Simulation summary

We ran PBEsol ΔSCF on r2SCAN geometries on Zr-site Bi (BiZr) in monoclinic ZrO2 [P21/c] (charge -1, atom: Zr with 7 O at 2.00 to 2.27 Å, 4.0 Å from the defect) (remark: such values missed their lab check, which had only other elements) and found that its Zr 3d BE shift vs. pristine crystal is -0.29 eV.
When a Zr atom (bonded to 6 O at 1.97 to 2.25 Å; 2.4 Å from the defect's centre; 1.1 Å into the orthorhombic Hf0.5Zr0.5O2 from the interface) at an O vacancy (charge +2; 0.3 Å into the orthorhombic Hf0.5Zr0.5O2 from the interface) in a stack of o-phase Hf0.5Zr0.5O2(100) on an amorphous SiO2 layer is calculated with PBEsol ΔSCF on HSE06 geometries (remark: atoms' shifts narrowly missed their lab check; one small model of the interface; the alloy is an ordered stand-in; includes a wider rearrangement of the stack; atoms move off their sites; the defect has rebonded away from its first site), the core-level Zr 3d binding-energy shift (relative to the mean line inside the orthorhombic Hf0.5Zr0.5O2 without the defect) is 0.48 eV, the initial-state part of the Zr 3d shift (relative to the mean line inside the orthorhombic Hf0.5Zr0.5O2 without the defect) is 0.32 eV and the Zr 3d core-level shift due to final-state effects, taking as reference the mean line inside the defect-free orthorhombic Hf0.5Zr0.5O2 film is 0.16 eV.